* trigonal Ag₂Mg₇Cd₄I₁₈Br₆ [P312, trigonal]: r2SCAN+rVV10 incompressibility 23 GPa
* trigonal Nb₂B₂C [P-3m1, trigonal]: DFT-r2SCAN incompressibility 303 GPa
* monoclinic Bi₄MoTeO₁₂ [P2₁, monoclinic]: DFT-r2SCAN incompressibility 64 GPa
* triclinic Y₇ZrW₄N₁₆ [P-1, triclinic]: DFT-r2SCAN incompressibility 139 GPa